At the r2SCAN level, the (100) surface of BaCaGe [Pnma] (12.7 Å film) shows a γ_surf of 0.91 J m-2.
According to r2SCAN+rVV10, a Si2CGe(010) slab [#8] (10.0 Å film) (remark: doubtful: it includes the strain energy of another functional's geometry) has a γ_surf of 1.29 J m-2.
At the SevenNet-0 (machine-learned potential) level, the (10-10) surface of Mn2Ge [P63/mmc] (7.1 Å film) shows a γ_surf of 1.52 J m-2.
According to r2SCAN+SOC, the (101) surface of Sr2BiF2 [I4/mmm] (3.9 Å film) has a γ_surf of 0.59 J m-2.
At the PBEsol level, a Mn3Ga2Al2(100) slab [#12] (8.1 Å film) shows a γ_surf of 1.81 J m-2.
At the PBEsol level, a Nb5VW4(101) slab [#123] (6.3 Å film) shows a γ_surf of 3.48 J m-2.
According to MACE-MPA-0 (machine-learned potential), the (110) surface of BaCuBi [I41md] (8.3 Å film) has a γ_surf of 0.45 J m-2.
According to PET-OMat-S (machine-learned potential), a Mn3ReO6(010) slab [#14] (5.2 Å film) (remark: not the ground state) has a γ_surf of 0.62 J m-2.
At the HISS level, a WCo4Al(10-10) slab [#164] (12.0 Å film) (remark: doubtful: it includes the strain energy of another functional's geometry) shows a γ_surf of 1.86 J m-2.
According to BEEF-vdW, the (100) surface of Cu2Zn3 [Fdd2] (6.5 Å film) (remark: doubtful: it includes the strain energy of another functional's geometry) has a γ_surf of 0.76 J m-2.
At the PBEsol level, a KLiZnTe2(100) slab [#12] (12.0 Å film) shows a γ_surf of 0.32 J m-2.
At the PBEsol+D3 level, a CsHg2GaTe4(001) slab [#23] (9.4 Å film) (remark: doubtful: it includes the strain energy of another functional's geometry) shows a γ_surf of 0.27 J m-2.